Calculated properties

We ran DFT-LDA on the (100) Zr<sub>2</sub>PtNi<sub>2</sub> surface [P4/mbm, #127] (10.3 Å thick) and found that its work function is 3.96 eV.
We ran vdW-DF-cx on a thin film exposing the (001) face of BaY<sub>3</sub>Ru (roughly 13 angstroms thick, using the ordered phase's crystallographic axes) and found that its work function is 1.39 eV.
When a thin film exposing the (101) face of IrAuSn<sub>4</sub> (around 11 Å thick, {111} surface in the parent cubic setting) is calculated with r²SCAN, the work function is 4.28 eV.
When the (001) MnCo<sub>4</sub>Ge<sub>6</sub> surface [I-42m, #121] (12.8 Å thick) is calculated with HISS (remark: doubtful), the work function is 5.52 eV.
When the (110) HfTiNbSn surface [P4mm, #99] (7.4 Å thick) is calculated with GGA-PBEsol, the work function is 4.40 eV.
When the (11-20) La<sub>2</sub>AgSi<sub>3</sub> surface [P-6m2, #187] (4.2 Å thick) is calculated with DFT-LDA, the work function is 3.67 eV.
When the (100) surface of Pd6Au2Ag [C2/m] (8.4 Å film) is calculated with r²SCAN, the work function is 4.95 eV.
When the (101) surface of La2Y4Sn3O2 [I4/mmm] (13.7 Å film) is calculated with r²SCAN, the work function is 2.62 eV.
We ran HISS on the point defect Bi<sub>Te</sub> (next to 2 V and 1 Zr) in a sheet of ZrV<sub>2</sub>Te<sub>6</sub> (on 1 of 18 sublattice sites) (remark: doubtful: this k-mesh is coarse for a metal) and found that its work function is 5.52 eV.
When the (010) Ru<sub>3</sub>Pt<sub>2</sub>Ni surface [Cm, #8] (8.1 Å thick) is calculated with GGA-PBEsol, the work function is 4.90 eV.
When the (110) Fe<sub>3</sub>Co<sub>3</sub>Pt<sub>2</sub>Ni<sub>2</sub> surface [P4mm, #99] (7.9 Å thick) is calculated with r²SCAN, the work function is 4.99 eV.
When the (10-10) MgHfSn<sub>2</sub> surface [R-3m, #166] (5.7 Å thick) is calculated with GGA-PBEsol, the work function is 3.84 eV.
We ran WC on the (11-20) BaHfAu<sub>2</sub>Ga<sub>2</sub> surface [P-6m2, #187] (6.7 Å thick) and found that its work function is 2.97 eV.
We ran HSE on a (10-10) film of MgLaPd2Ge2 (about 8 Å thick (on the ordered crystal's own axes), with Ni for the outermost Pd) and found that its work function is 3.75 eV.
We ran r²SCAN on the (110) CoNiCu<sub>3</sub>Al<sub>5</sub> surface [P4mm, #99] (6.2 Å thick) and found that its work function is 4.78 eV.
We ran DFT-LDA on the (11-20) ZrNbAlC surface [P-3m1, #164] (8.0 Å thick) and found that its work function is 3.47 eV.